orthorhombic rhodium monosilicide, (011)-oriented surface | RPBE | ΔE_COOH* (RPBE): -0.75 eV | difference in adsorption energies ΔΔE_ads(COOH − HCOO) at the RPBE level: 0.61 eV | ΔE_HCOO* (RPBE): -1.35 eV
CsKMg₂F₆ (space group No. 225) | r²SCAN | net magnetization: 0.00 μB/atom
Sr2MnFeO6 (space group Fm-3m) | r2SCAN+U | volume: 11.4 Å^3/atom
Cu₃NbTe₂S₂ (space group No. 35), H interstitial | r2SCAN, against HSE06's band edges | donor level below the CBM: 0.90 eV | acceptor level above the VBM: 1.03 eV | depth of the defect's deepest level from the nearer band edge: 0.80 eV | formation energy of interstitial H⁺ with the Fermi level at the valence band maximum (H₂ gas reference): 1.20 eV
CN|Ge1Si1Ge2Si1|CN at −3% strain with 8.3×10¹² electrons per cm² | r²SCAN | Stark-effect gap shift ΔEg: -62 meV | voltage on the gate: -2.85 V | capacitance-equivalent thickness (CET): 1.82 nm
cubic antiperovskite Li₃OI | evGW0 | theoretical band-gap energy: 6.41 eV
CaBe3O4 (space group Ama2) | r²SCAN | net magnetization: 0.00 μB/atom
germanium-doped Al₁₂Ga₃₆N₄₈ subjected to +1% strain | HSE (32% exact exchange) | ΔE vs. unstrained binaries: 2 meV per cation